| Compound | System | Theory | Remark | Result |
|---|---|---|---|---|
| reaction Rh(C2H4)2(Cp)* → Rh(C2H4)2* + (Cp)* on Rh(111) precovered with 5.1 H per nm² | cell cross-section 1.57 nm^2 | harmonic transition-state theory on optB88-vdW//rev-vdW-DF2 | the same calculation in rev-vdW-DF2 missed its lab check on clean surfaces' barriers; the path may rise further; only an estimate, as no saddle converged; may be too fast, as any rise to the separated fragments isn't counted | log10(k$_{f}$/s⁻¹) at 200 °C 6.1; log10(k$_{f}$/s⁻¹) at 300 °C 7.2; log10(k$_{f}$/s⁻¹) at 400 °C 8.0 |
| conversion of adsorbed Cu(acac)2 into adsorbed Cu(acac) plus adsorbed acac on Al-terminated θ-CuAl$_{2}$(001) covered beforehand with 2.7 CH$_{3}$CH(CH$_{2}$)CH$_{3}$ per nm² | 1.83 nm² cell, acac: acetylacetonate | harmonic transition-state theory on rev-vdW-DF2 | this method missed its lab check on clean surfaces' barriers; the surface itself rearranges; the layer rearranges into a higher form than its reference, and a lower one may exist; it may split as it lands; the search may have missed a lower arrangement of the layer; may be too fast, as any rise to the separated fragments isn't counted | log10(k$_{f}$/s⁻¹) at 200 °C 8.8; log10(k$_{f}$/s⁻¹) at 300 °C 9.5; log10(k$_{f}$/s⁻¹) at 400 °C 10.0 |
| surface reaction CH$_{3}$C(CH$_{2}$)(CH$_{3}$)NH$_{2}$_ads → CH$_{3}$C(CH$_{2}$)$_{2}$NH$_{2}$_ads + H_ads on single-crystal Pt(111) | - | harmonic transition-state theory on optB88-vdW//rev-vdW-DF2 | the same calculation in rev-vdW-DF2 missed its lab check on barriers | log10(k$_{f}$/s⁻¹) at 200 °C 5.0; log10(k$_{f}$/s⁻¹) at 300 °C 6.3; log10(k$_{f}$/s⁻¹) at 400 °C 7.2; lg(k$_{rev}$/s⁻¹) at 300 °C, site-normalised, unit coverages 4.2 |
| the reaction Ru(PhEt)(chd)* → Ru(cyclo[C(CH2CH2)CHCHCHCHCH])(chd)* + H* on Ru(10-15) precovered with 5.9 NH per nm² | 1.69 nm² cell, PhEt: ethylbenzene, chd: 1,3-cyclohexadiene | harmonic transition-state theory on RPBE//rev-vdW-DF2 | a bond is so stretched that an adsorbate may be little more than its pieces; the layer rearranges into a higher form than its reference, and a lower one may exist; an adsorbate's ring lies on the surface, and has nearly left its metal; it may split as it lands; the search may have missed a lower arrangement of the layer; may be too fast, as any rise to the separated fragments isn't counted; the reactant is unbound in this method, so this means little | log10(k$_{f}$/s⁻¹) at 200 °C 1.3; log10(k$_{f}$/s⁻¹) at 300 °C 3.2; log10(k$_{f}$/s⁻¹) at 400 °C 4.6 |
| elementary step CH$_{3}$CCH$_{3}$* + * → CH$_{3}$CCH$_{2}$* + H* on NiAl(100) with Al termination | - | harmonic transition-state theory on r2SCAN+rVV10//rev-vdW-DF2 | the same calculation in rev-vdW-DF2 missed its lab check on barriers | log10(k$_{f}$/s⁻¹) at 200 °C 4.2; log10(k$_{f}$/s⁻¹) at 300 °C 5.8; log10(k$_{f}$/s⁻¹) at 400 °C 6.9; lg(k$_{rev}$/s⁻¹) at 300 °C, site-normalised, unit coverages 1.0 |
| reaction CoCp(CO)2* → CoCp(CO)* + CO* on Si-terminated CoSi2(111) precovered with 6.1 Co per nm² | cell cross-section 1.49 nm^2 | harmonic transition-state theory on RPBE//rev-vdW-DF2 | an adsorbed state may be short-lived; it may split as it lands; may be too fast, as any rise to the separated fragments isn't counted | log10(k$_{f}$/s⁻¹) at 200 °C 12.1; log10(k$_{f}$/s⁻¹) at 300 °C 12.3; log10(k$_{f}$/s⁻¹) at 400 °C 12.4 |
| SiF$_{2}$(ads) → SiF(ads) + F(ads) on tetragonal MoSi$_{2}$(110) (Mo/Si termination) | - | harmonic transition-state theory on RPBE//rev-vdW-DF2 | - | log10(k$_{f}$/s⁻¹) at 200 °C 1.6; log10(k$_{f}$/s⁻¹) at 300 °C 3.4; log10(k$_{f}$/s⁻¹) at 400 °C 4.7; lg(k$_{rev}$/s⁻¹) at 300 °C, site-normalised, unit coverages 7.8; log10 of the reaction probability per incident gas molecule at 300 °C 0.0 |
| MoO$_{2}$Cl$_{2}$(a) → MoO$_{2}$Cl(a) + Cl(a) on the Mo(321) surface with a preadsorbed silicon density of 5.4 atoms/nm² | cell cross-section 1.11 nm^2 | harmonic transition-state theory on rev-vdW-DF2 | this method missed its lab check on clean surfaces' barriers; it may split as it lands; the barrier may be too high, as the path starts above the reactants' lowest state; may be too fast, as any rise to the separated fragments isn't counted | log10(k$_{f}$/s⁻¹) at 200 °C 7.2; log10(k$_{f}$/s⁻¹) at 300 °C 8.3; log10(k$_{f}$/s⁻¹) at 400 °C 9.0 |
| reaction Ni(CH$_{2}$CHCH$_{2}$)$_{2}$* → Ni(CH$_{2}$CHCH$_{2}$)* + CH$_{2}$CHCH$_{2}$* on Ni/Si-terminated NiSi(111) precovered with 2.6 H per nm² | cell cross-section 1.16 nm^2 | harmonic transition-state theory on optB88-vdW//rev-vdW-DF2 | the same calculation in rev-vdW-DF2 missed its lab check on clean surfaces' barriers; the layer rearranges into a higher form than its reference, and a lower one may exist; may be too fast, as any rise to the separated fragments isn't counted | log10(k$_{f}$/s⁻¹) at 200 °C 6.7; log10(k$_{f}$/s⁻¹) at 300 °C 7.7; log10(k$_{f}$/s⁻¹) at 400 °C 8.5; decadic logarithm of the reactive sticking coefficient at 300 °C in the absence of blocking by the layer 0.0 |
| surface reaction Si$_{2}$Cl$_{6}$(a) → 2 SiCl$_{3}$(a) on Si-terminated TaSi$_{2}$ (10$\bar{1}$2) precovered with 11.8 Si per square nanometre | cell cross-section 1.53 nm^2 | harmonic transition-state theory on r2SCAN+rVV10//rev-vdW-DF2 | the same calculation in rev-vdW-DF2 missed its lab check on clean surfaces' barriers; may be too fast, as any rise to the separated fragments isn't counted | log10(k$_{f}$/s⁻¹) at 200 °C -5.3; log10(k$_{f}$/s⁻¹) at 300 °C -2.2; log10(k$_{f}$/s⁻¹) at 400 °C 0.0; log10 of the reaction probability per incident gas molecule at 300 °C -13.8 |
| dissociation of adsorbed MoO$_{2}$Cl into adsorbed MoO$_{2}$ and Cl on the O-covered, Si-terminated Mo$_{3}$Si(110) surface (8.9 O nm⁻²) | cell cross-section 1.35 nm^2 | harmonic transition-state theory on optB88-vdW//rev-vdW-DF2 | the same calculation in rev-vdW-DF2 missed its lab check on clean surfaces' barriers; the surface itself rearranges; the layer rearranges into a higher form than its reference, and a lower one may exist; the layer has a lower arrangement that the search missed | log10(k$_{f}$/s⁻¹) at 200 °C 1.9; log10(k$_{f}$/s⁻¹) at 300 °C 3.7; log10(k$_{f}$/s⁻¹) at 400 °C 5.0 |
| CH$_{3}$CH(CH$_{3}$)NC(CH$_{2}$)NC(CH$_{3}$)CH$_{3}$* → CH$_{3}$CH(CH$_{3}$)NC(CH$_{2}$)NC(CH$_{2}$)CH$_{3}$* + H* on Al/Cu-terminated η2-CuAl(001) (axes b < c < a) | - | harmonic transition-state theory on RPBE//rev-vdW-DF2 | the barrier may be far too high, as the path may not begin at the reactant's lowest pose | log10(k$_{f}$/s⁻¹) at 200 °C 6.1; log10(k$_{f}$/s⁻¹) at 300 °C 7.4; log10(k$_{f}$/s⁻¹) at 400 °C 8.2; lg(k$_{rev}$/s⁻¹) at 300 °C, site-normalised, unit coverages 3.0 |
| the reaction Ir(C2H4)2(acac)* → Ir(CH3C(O)CC(CH3)O)(C2H4)2* + H* on Ir(211) precovered with 6.6 CH3 per nm² | 1.82 nm² cell, acac: acetylacetonate | harmonic transition-state theory on r2SCAN+rVV10//rev-vdW-DF2 | the same calculation in rev-vdW-DF2 missed its lab check on clean surfaces' barriers; the barrier may be far too high, as the path may not begin at the reactant's lowest pose; DFT didn't follow the whole path; may be too fast, as any rise to the separated fragments isn't counted | log10(k$_{f}$/s⁻¹) at 200 °C 0.6; log10(k$_{f}$/s⁻¹) at 300 °C 2.6; log10(k$_{f}$/s⁻¹) at 400 °C 4.0; decadic logarithm of the reactive sticking coefficient at 300 °C in the absence of blocking by the layer -8.5 |
| SiH$_{3}$N(CH$_{3}$)$_{2}$(ads) → SiH$_{2}$N(CH$_{3}$)$_{2}$(ads) + H(ads) on NbSi$_{2}$(10$\bar{1}$2) (Si termination, Si precoverage 13.7 nm⁻²) | cell cross-section 1.53 nm^2 | harmonic transition-state theory on optB88-vdW//rev-vdW-DF2 | the same calculation in rev-vdW-DF2 missed its lab check on clean surfaces' barriers; the surface itself rearranges; the layer has a lower arrangement that the search missed; the barrier may be too high, as the path starts above the reactants' lowest state; may be too fast, as any rise to the separated fragments isn't counted | log10(k$_{f}$/s⁻¹) at 200 °C 3.2; log10(k$_{f}$/s⁻¹) at 300 °C 5.0; log10(k$_{f}$/s⁻¹) at 400 °C 6.2 |
| reaction Zr(cyclo[CCHCHCHCH])(Cp)* → Zr(Cp)* + cyclo[CCHCHCHCH]* on Al-terminated D023-ZrAl3(110) | - | harmonic transition-state theory on r2SCAN+rVV10//rev-vdW-DF2 | the same calculation in rev-vdW-DF2 missed its lab check on barriers; an adsorbate's ring lies on the surface, and has nearly left its metal | log10(k$_{f}$/s⁻¹) at 200 °C 2.8; log10(k$_{f}$/s⁻¹) at 300 °C 4.6; log10(k$_{f}$/s⁻¹) at 400 °C 5.9 |
| Al(C$_{2}$H$_{5}$)$_{3}$Cl + RuCl(CO)$_{3}$ → Al(C$_{2}$H$_{5}$)$_{2}$Cl + Ru(C$_{2}$H$_{5}$)Cl(CO)$_{3}$ reaction with all species adsorbed on Al/Ru-terminated RuAl(110) | - | harmonic transition-state theory on RPBE//rev-vdW-DF2 | a bond is so stretched that an adsorbate may be little more than its pieces; a lower path, on which other bonds change too, may exist; the barrier may be far too high, as the path may not begin at the reactant's lowest pose; only an estimate, as no saddle converged | log10 of the forward rate coefficient in s⁻¹ per surface site at 200 °C, for unit coverages of the reactants -11.8; log10 of the forward rate coefficient in s⁻¹ per surface site at 300 °C, for unit coverages of the reactants -7.6; log10 of the forward rate coefficient in s⁻¹ per surface site at 400 °C, for unit coverages of the reactants -4.7 |